Relaxed structures from a DFT study of interstitial Zn at the As core of the Frank partial of vacancy type in GaAs (F-43m)

They can include metastable forms and reference structures, such as a clean host or a free molecule. Learned potentials proposed many of the starting structures, and made any amorphous part.

The defect in the dipole's cell (As308Ga308Zn), relaxed in r2SCAN:
617
Lattice="21.3215 -21.2769 -1.8854 20.0624 21.2769 1.9412 0 0 16.0337" pbc="T T T"
Ga 10.255 -3.642 -0.059
Zn 12.664 -0.976 -0.068
As 26.291 -8.58 0.047
Ga 28.533 -7.602 0.027
Ga 7.853 -6.659 0.043
As 21.712 -5.312 0.048
As 28.509 -5.195 0.031
As 14.846 -4.965 0.045
Ga 24.011 -4.543 0.045
As 7.896 -4.193 0.027
Ga 30.556 -3.877 0.048
Ga 3.347 -2.962 0.031
As 24.107 -2.109 0.036
Ga 29.546 -1.695 0.039
Ga 26.368 -1.22 0.027
As 3.493 -0.475 0.043
As 19.103 -18.348 0.095
Ga 21.489 -17.582 0.1
As 21.579 -15.12 0.081
Ga 23.935 -14.338 0.078
Ga 16.944 -14.108 0.081
As 23.969 -11.875 0.064
As 17.002 -11.644 0.071
Ga 19.346 -10.954 0.069
Ga 26.288 -11.04 0.058
Ga 12.428 -10.406 0.076
As 19.381 -8.504 0.06
As 12.445 -7.952 0.083
Ga 21.702 -7.758 0.057
As 33.071 -7.466 0.057
Ga 14.814 -7.395 0.057
Ga 35.27 -6.27 0.071
Ga 17.191 -4.339 0.051
As 35.28 -3.741 0.062
Ga 37.636 -2.857 0.064
As 17.249 -1.918 0.065
Ga 19.564 -1.18 0.05
As 37.71 -0.36 0.055
Ga 12.485 2.047 1.536
As 9.561 9.968 1.944
Ga 29.691 -10.6 2.047
As 29.755 -8.139 2.047
As 25.155 -5.314 2.045
As 11.323 -4.476 2.049
Ga 27.411 -4.379 2.035
Ga 13.728 -4.058 2.034
As 4.5 -3.837 2.034
Ga 6.892 -3.173 2.032
As 20.694 -2.021 2.046
As 27.731 -1.949 2.034
As 13.683 -1.645 2.039
Ga 23 -1.25 2.042
Ga 16.065 -1.08 2.045
As 7.172 -0.649 2.029
As 34.068 -0.308 2.046
Ga 4.806 0.318 2.023
Ga 31.88 0.994 2.032
As 23.001 1.177 2.039
As 16.157 1.326 2.012
Ga 25.306 1.957 2.033
Ga 18.459 2.09 2.016
As 4.954 2.818 2.019
As 32.157 3.476 2.023
Ga 7.343 3.642 2.046
Ga 34.541 4.029 2.027
As 25.303 4.363 2.024
As 18.533 4.52 2.041
Ga 27.648 4.93 2.02
Ga 20.825 5.298 2.026
As 7.363 6.191 1.996
As 34.65 6.515 2.015
As 27.722 7.362 2.007
As 14.002 7.639 1.998
As 20.835 7.737 2
Ga 30.101 7.863 2.01
Ga 23.15 8.476 2.002
Ga 16.269 8.557 1.985
As 30.122 10.32 2
As 23.178 10.918 1.989
As 16.283 11.006 1.973
Ga 11.68 11.316 1.964
Ga 25.518 11.596 1.992
Ga 18.591 11.852 1.978
As 25.551 14.042 1.98
As 18.626 14.311 1.967
Ga 20.966 15.096 1.973
As 21.038 17.558 1.964
As 22.674 -18.409 2.11
Ga 17.936 -17.495 2.098
As 25.109 -15.144 2.087
As 18.061 -15.017 2.084
Ga 20.421 -14.281 2.085
Ga 27.45 -14.287 2.087
As 20.48 -11.818 2.072
As 27.478 -11.781 2.067
As 13.546 -11.339 2.069
Ga 22.816 -11.047 2.069
Ga 15.899 -10.725 2.072
As 22.844 -8.589 2.058
As 15.926 -8.277 2.065
Ga 25.154 -7.765 2.053
As 8.96 -7.569 2.053
Ga 18.271 -7.628 2.062
Ga 11.312 -6.96 2.055
Ga 31.892 -6.78 2.059
As 18.298 -5.191 2.055
Ga 20.611 -4.458 2.052
As 31.89 -4.27 2.052
Ga 34.055 -2.936 2.058
Ga 38.95 0.45 2.056
As 11.733 4.243 2.126
Ga 13.995 5.238 2.066
Ga 9.565 7.475 2.064
As 12.667 1.441 3.826
As 12.447 -7.94 4.037
As 28.499 -5.174 4.047
Ga 24.017 -4.546 4.05
Ga 3.352 -2.958 4.032
As 24.111 -2.112 4.047
As 17.246 -1.901 4.029
Ga 29.547 -1.692 4.021
Ga 19.561 -1.169 4.034
Ga 26.374 -1.226 4.047
As 3.502 -0.474 4.006
Ga 1.161 0.395 4
As 30.541 0.502 4.04
Ga 35.36 0.514 4.041
As 26.408 1.154 4.042
As 19.536 1.263 4.042
Ga 21.844 2.017 4.024
Ga 15.021 2.12 4.027
As 35.617 3.045 4.035
Ga 3.739 3.657 4.009
As 28.738 4.121 4.041
As 21.914 4.45 4.034
Ga 31.125 4.48 4.039
Ga 24.221 5.193 4.042
Ga 17.396 5.342 4.036
As 10.828 6.731 3.986
As 31.209 6.937 4.019
Ga 33.573 7.479 4.021
As 24.267 7.622 4.005
As 17.412 7.774 3.998
Ga 12.736 8.241 3.999
Ga 26.608 8.276 3.99
Ga 19.714 8.579 4.002
As 12.877 10.692 3.974
As 26.639 10.709 3.99
As 19.736 11.028 3.986
Ga 29.015 11.248 4.001
Ga 15.105 11.759 3.979
Ga 22.064 11.792 3.989
As 15.141 14.242 3.964
As 22.112 14.249 3.979
Ga 24.466 14.964 3.986
Ga 17.457 15.123 3.969
As 17.499 17.593 3.958
Ga 19.867 18.395 3.963
As 19.968 20.872 3.953
As 19.104 -18.348 4.107
Ga 21.489 -17.585 4.114
As 21.576 -15.122 4.094
Ga 23.93 -14.341 4.094
Ga 16.942 -14.114 4.084
As 23.963 -11.877 4.076
As 17.002 -11.65 4.072
Ga 19.347 -10.956 4.074
Ga 26.278 -11.035 4.069
Ga 12.436 -10.394 4.058
As 26.286 -8.575 4.061
As 19.384 -8.506 4.063
Ga 21.706 -7.76 4.061
Ga 28.515 -7.571 4.051
Ga 14.812 -7.37 4.063
As 33.067 -7.442 4.073
Ga 7.849 -6.65 4.057
Ga 35.27 -6.258 4.076
As 21.717 -5.314 4.052
As 14.834 -4.93 4.054
Ga 17.185 -4.324 4.052
As 7.888 -4.178 4.06
Ga 30.557 -3.873 4.052
As 35.279 -3.733 4.063
Ga 37.636 -2.852 4.072
As 37.709 -0.356 4.059
Ga 8.266 0.136 4.149
As 8.522 2.666 4.066
As 15.118 4.511 4.077
Ga 10.256 -3.671 4.163
Ga 12.721 -0.907 4.176
Ga 10.947 3.327 4.299
As 10.341 -1.262 4.816
Ga 28.622 1.831 4.795
Ga 9.53 7.537 5.833
As 9.538 10.023 5.941
Ga 29.673 -10.581 6.045
As 4.47 -3.847 6.043
As 20.668 -2.029 6.045
As 27.756 -1.942 6.046
Ga 22.98 -1.26 6.045
Ga 4.669 0.351 6.033
Ga 31.937 0.874 6.042
As 22.941 1.167 6.024
Ga 25.222 1.915 6.027
As 4.944 2.836 6.014
As 32.154 3.413 6.031
Ga 7.355 3.664 6.046
Ga 34.526 4.019 6.037
As 25.344 4.343 6.025
Ga 27.674 5.063 6.024
Ga 20.798 5.291 6.033
As 7.353 6.213 5.96
As 34.647 6.507 6.028
As 27.708 7.459 6.014
As 13.986 7.557 5.979
As 20.846 7.732 6.001
Ga 30.105 7.883 6.017
Ga 16.24 8.521 6.004
Ga 23.159 8.478 6.005
As 30.131 10.335 6.008
As 23.18 10.919 5.994
As 16.278 10.982 5.983
Ga 11.67 11.347 5.963
Ga 25.524 11.579 5.999
Ga 18.585 11.843 5.988
As 25.553 14.032 5.992
As 18.624 14.305 5.975
Ga 20.965 15.095 5.979
As 21.041 17.558 5.968
As 22.684 -18.406 6.124
Ga 17.931 -17.496 6.105
As 25.122 -15.141 6.102
As 18.056 -15.018 6.091
Ga 20.414 -14.281 6.092
Ga 27.474 -14.292 6.083
As 20.477 -11.819 6.079
As 27.474 -11.782 6.078
As 13.537 -11.319 6.075
Ga 22.811 -11.045 6.076
Ga 15.898 -10.736 6.072
As 22.844 -8.587 6.066
As 15.926 -8.291 6.057
As 29.751 -8.121 6.061
Ga 25.151 -7.759 6.063
As 8.969 -7.58 6.059
Ga 18.27 -7.633 6.063
Ga 11.355 -7.104 6.072
Ga 31.885 -6.757 6.07
As 25.157 -5.31 6.055
As 18.295 -5.197 6.051
As 11.411 -4.678 6.074
Ga 20.608 -4.464 6.052
Ga 27.412 -4.368 6.055
As 31.884 -4.248 6.066
Ga 13.76 -4.07 6.092
Ga 6.838 -3.163 6.06
Ga 34.069 -2.945 6.068
Ga 16.214 -1.052 6.062
As 6.931 -0.624 6.077
As 34.129 -0.335 6.055
Ga 38.958 0.449 6.064
As 16.081 1.354 6.098
Ga 18.405 2.103 6.053
As 18.495 4.53 6.053
Ga 13.881 5.124 6.092
As 13.882 -1.642 6.16
As 12.055 3.534 6.444
As 10.382 -1.199 7.338
Ga 28.621 1.834 7.265
As 10.635 6.973 7.908
As 7.915 -4.173 8.043
Ga 10.281 -3.63 7.978
Ga 3.352 -2.954 8.048
As 24.117 -2.112 8.043
Ga 26.377 -1.221 8.038
Ga 8.338 0.225 7.959
Ga 1.158 0.398 8.038
As 30.537 0.507 8.041
As 19.59 1.249 8.02
As 26.409 1.158 8.019
Ga 21.883 2.015 8.037
As 35.614 3.042 8.042
Ga 3.759 3.66 8.018
As 28.738 4.126 8.01
As 21.924 4.449 8.027
Ga 31.126 4.481 8.019
Ga 24.227 5.193 8.01
As 31.21 6.939 8.02
Ga 33.571 7.492 8.025
As 24.265 7.622 8.014
As 17.448 7.778 7.996
Ga 12.81 8.217 7.975
Ga 26.606 8.272 8.035
Ga 19.74 8.583 8.001
As 12.864 10.679 7.968
As 26.634 10.704 8.015
As 19.746 11.031 7.991
Ga 29.007 11.242 8.011
Ga 15.102 11.759 7.978
Ga 22.07 11.793 7.997
As 15.138 14.245 7.969
As 22.109 14.247 7.986
Ga 24.458 14.959 7.99
Ga 17.459 15.126 7.975
As 17.502 17.598 7.964
Ga 19.875 18.4 7.971
As 19.993 20.878 7.96
As 19.098 -18.347 8.113
Ga 21.481 -17.581 8.116
As 21.571 -15.119 8.1
Ga 23.923 -14.334 8.095
Ga 16.944 -14.111 8.094
As 23.957 -11.871 8.085
As 17.004 -11.65 8.078
Ga 19.348 -10.958 8.081
Ga 26.271 -11.029 8.076
Ga 12.429 -10.413 8.093
As 26.282 -8.571 8.072
As 19.385 -8.509 8.067
As 12.448 -7.961 8.1
Ga 21.706 -7.761 8.068
Ga 28.515 -7.573 8.07
Ga 14.823 -7.424 8.067
As 33.065 -7.441 8.076
Ga 7.864 -6.644 8.058
Ga 35.272 -6.259 8.086
As 21.719 -5.316 8.054
As 28.497 -5.173 8.067
As 14.866 -5 8.062
Ga 24.018 -4.546 8.057
Ga 17.204 -4.346 8.062
Ga 30.553 -3.871 8.074
As 35.278 -3.733 8.08
Ga 37.636 -2.853 8.081
As 17.265 -1.926 8.076
Ga 29.545 -1.688 8.063
Ga 19.576 -1.183 8.065
Ga 12.712 -0.624 8.083
As 3.496 -0.469 8.057
As 37.709 -0.357 8.071
Ga 35.359 0.512 8.067
As 8.586 2.857 8.052
As 15.118 4.516 8.11
Ga 17.392 5.349 8.072
Ga 14.971 2.11 8.185
Ga 10.684 4.497 8.19
As 12.617 1.719 8.829
Ga 9.449 7.611 9.892
As 4.504 -3.835 10.049
Ga 6.894 -3.169 10.045
As 20.718 -2.033 10.048
As 13.721 -1.75 10.049
As 7.166 -0.651 10.026
Ga 4.807 0.321 10.037
As 23.031 1.174 10.028
As 16.289 1.293 10.04
Ga 25.327 1.958 10.036
Ga 18.552 2.089 10.04
As 4.965 2.823 10.038
As 32.155 3.477 10.04
Ga 7.371 3.624 10.04
Ga 34.54 4.028 10.044
As 25.309 4.364 10.032
As 18.555 4.518 10.042
Ga 27.652 4.93 10.034
Ga 20.841 5.304 10.035
As 7.345 6.201 9.994
As 34.649 6.514 10.031
As 27.723 7.362 10.023
As 14.088 7.663 9.967
As 20.848 7.742 10.015
Ga 30.102 7.862 10.026
Ga 23.161 8.482 10.018
Ga 16.336 8.586 9.993
As 9.514 10.067 9.954
As 30.122 10.318 10.016
As 23.185 10.925 10.005
As 16.305 11.026 9.984
Ga 11.677 11.351 9.961
Ga 25.525 11.604 10.008
Ga 18.61 11.866 9.992
As 25.561 14.052 9.997
As 18.635 14.321 9.982
Ga 20.974 15.104 9.989
As 21.043 17.564 9.98
As 22.668 -18.41 10.124
Ga 17.933 -17.495 10.116
As 25.102 -15.145 10.101
As 18.058 -15.017 10.103
Ga 20.417 -14.28 10.105
Ga 27.437 -14.278 10.08
As 20.475 -11.817 10.091
As 27.462 -11.776 10.086
As 13.547 -11.346 10.086
Ga 22.809 -11.045 10.09
Ga 15.905 -10.747 10.084
Ga 29.667 -10.592 10.082
As 22.839 -8.587 10.078
As 15.938 -8.307 10.072
As 29.748 -8.134 10.082
Ga 25.147 -7.761 10.077
As 8.959 -7.57 10.069
Ga 18.279 -7.643 10.072
Ga 11.313 -6.978 10.075
Ga 31.889 -6.776 10.085
As 25.15 -5.31 10.068
As 18.315 -5.21 10.059
As 11.33 -4.496 10.073
Ga 20.625 -4.469 10.061
Ga 27.404 -4.368 10.071
As 31.887 -4.266 10.077
Ga 13.742 -4.146 10.052
Ga 34.055 -2.934 10.078
As 27.729 -1.94 10.063
Ga 23.019 -1.254 10.051
Ga 16.099 -1.102 10.065
As 34.066 -0.306 10.064
Ga 38.947 0.451 10.073
Ga 31.877 0.995 10.051
Ga 13.996 5.271 10.132
As 11.568 4.78 10.579
As 12.808 1.44 11.353
As 10.834 6.888 11.758
Ga 12.883 8.285 11.943
As 14.87 -5.002 12.048
Ga 3.347 -2.963 12.045
As 17.29 -1.941 12.028
Ga 29.544 -1.692 12.042
Ga 19.596 -1.19 12.039
As 3.491 -0.479 12.012
Ga 1.153 0.394 12.014
As 19.651 1.241 12.028
Ga 21.928 2.018 12.028
Ga 15.107 2.097 11.976
Ga 3.731 3.655 12.014
As 21.94 4.452 12.039
Ga 17.463 5.347 12.045
As 31.208 6.935 12.036
Ga 33.572 7.474 12.038
As 24.273 7.627 12.023
As 17.44 7.778 12.015
Ga 26.612 8.279 12.008
Ga 19.738 8.587 12.022
As 12.884 10.717 11.969
As 26.64 10.711 12.006
As 19.746 11.034 12.002
Ga 29.015 11.247 12.017
Ga 15.127 11.771 11.986
Ga 22.073 11.797 12.007
As 15.145 14.248 11.977
As 22.117 14.253 11.995
Ga 24.471 14.968 12.002
Ga 17.463 15.127 11.984
As 17.5 17.595 11.973
Ga 19.867 18.396 11.979
As 19.964 20.873 11.967
As 19.103 -18.348 12.124
Ga 21.487 -17.585 12.131
As 21.577 -15.122 12.113
Ga 23.933 -14.341 12.114
Ga 16.941 -14.115 12.105
As 23.959 -11.877 12.097
As 17 -11.653 12.096
Ga 19.345 -10.958 12.095
Ga 26.274 -11.037 12.095
Ga 12.434 -10.403 12.075
As 26.282 -8.577 12.084
As 19.381 -8.508 12.085
As 12.451 -7.952 12.056
Ga 21.702 -7.76 12.082
Ga 28.515 -7.58 12.088
As 33.071 -7.465 12.085
Ga 14.826 -7.423 12.073
Ga 7.856 -6.642 12.073
Ga 35.272 -6.267 12.093
As 21.714 -5.315 12.074
As 28.498 -5.179 12.078
Ga 24.012 -4.544 12.073
Ga 17.21 -4.357 12.059
As 7.901 -4.17 12.073
Ga 30.553 -3.875 12.08
As 35.279 -3.739 12.079
Ga 37.636 -2.855 12.089
As 24.109 -2.11 12.069
Ga 26.369 -1.22 12.07
Ga 12.723 -0.853 12.113
As 37.707 -0.358 12.076
Ga 8.245 0.091 12.148
As 30.539 0.502 12.06
Ga 35.358 0.512 12.06
As 26.404 1.159 12.064
As 8.562 2.597 12.063
Ga 11.059 2.983 12.146
As 35.614 3.044 12.053
As 28.736 4.118 12.06
As 15.199 4.49 12.07
Ga 31.123 4.478 12.057
Ga 24.239 5.199 12.054
Ga 10.273 -3.657 12.177
As 10.35 -1.235 12.803
Ga 28.618 1.829 12.82
As 7.321 6.153 13.946
Ga 9.511 7.367 13.877
As 9.583 9.902 13.893
Ga 13.79 -4.098 14.04
As 13.915 -1.694 14.047
Ga 16.237 -1.101 14.044
Ga 4.649 0.334 14.04
As 16.273 1.311 13.976
Ga 18.55 2.098 14.012
As 4.931 2.818 14.013
As 32.152 3.412 14.05
Ga 7.343 3.606 14.018
As 25.344 4.346 14.047
Ga 27.674 5.062 14.043
Ga 20.845 5.302 14.044
As 34.646 6.505 14.046
As 27.708 7.458 14.032
As 13.987 7.556 13.984
As 20.858 7.741 14.025
Ga 30.104 7.88 14.034
Ga 16.26 8.524 14.013
Ga 23.169 8.487 14.026
As 30.129 10.332 14.025
As 23.186 10.926 14.013
As 16.278 10.982 13.997
Ga 11.684 11.315 13.976
Ga 25.53 11.585 14.017
Ga 18.589 11.843 14.003
As 25.559 14.037 14.009
As 18.623 14.304 13.991
Ga 20.965 15.093 13.995
As 21.038 17.555 13.983
As 22.686 -18.409 14.136
Ga 17.932 -17.495 14.124
As 25.137 -15.147 14.115
As 18.057 -15.017 14.112
Ga 20.415 -14.281 14.112
Ga 27.499 -14.309 14.117
As 20.476 -11.818 14.1
As 27.49 -11.805 14.086
As 13.536 -11.32 14.095
Ga 22.81 -11.044 14.099
Ga 15.897 -10.738 14.098
Ga 29.73 -10.693 14.055
As 22.839 -8.586 14.088
As 15.925 -8.295 14.09
As 29.779 -8.204 14.059
Ga 25.147 -7.76 14.085
As 8.969 -7.58 14.075
Ga 18.268 -7.636 14.087
Ga 11.355 -7.1 14.085
Ga 31.89 -6.788 14.086
As 25.152 -5.308 14.077
As 18.294 -5.201 14.08
As 11.425 -4.677 14.08
Ga 20.606 -4.466 14.076
Ga 27.406 -4.365 14.076
As 31.891 -4.272 14.08
As 4.461 -3.855 14.057
Ga 6.828 -3.182 14.074
Ga 34.07 -2.954 14.085
As 20.67 -2.031 14.071
As 27.747 -1.939 14.07
Ga 22.979 -1.258 14.068
As 6.902 -0.649 14.077
As 34.127 -0.34 14.073
Ga 38.957 0.448 14.082
Ga 31.937 0.872 14.061
As 22.952 1.169 14.061
Ga 25.229 1.918 14.059
Ga 34.524 4.018 14.056
As 18.558 4.527 14.053
Ga 14.04 5.135 14.082
As 12.009 3.67 14.319
As 10.34 -1.224 15.323
As 12.863 1.556 15.282
Ga 28.619 1.832 15.292
Ga 8.309 0.153 15.959
Ga 15.179 2.143 15.96
Ga 3.762 3.655 16.031
As 28.737 4.126 16.031
Ga 31.125 4.481 16.038
Ga 24.229 5.194 16.034
As 10.623 6.89 15.953
As 31.209 6.938 16.038
Ga 33.569 7.492 16.044
As 24.266 7.623 16.035
As 17.437 7.79 16.021
Ga 12.806 8.172 15.998
Ga 19.735 8.59 16.021
As 12.856 10.645 15.986
As 26.634 10.704 16.032
As 19.743 11.033 16.01
Ga 29.007 11.243 16.027
Ga 15.094 11.743 15.996
Ga 22.068 11.791 16.015
As 15.135 14.233 15.986
As 22.104 14.244 16.004
Ga 24.454 14.953 16.006
Ga 17.455 15.119 15.993
As 17.5 17.592 15.981
Ga 19.873 18.397 15.987
As 19.991 20.875 15.977
Ga 1.157 0.395 16.056
As 30.537 0.502 16.059
Ga 35.36 0.51 16.084
As 26.405 1.16 16.052
As 19.583 1.253 16.058
Ga 21.878 2.016 16.073
As 8.507 2.818 16.055
As 35.615 3.041 16.06
Ga 10.51 4.416 16.087
As 21.926 4.45 16.056
As 15.206 4.534 16.103
Ga 17.471 5.366 16.062
Ga 26.606 8.272 16.053
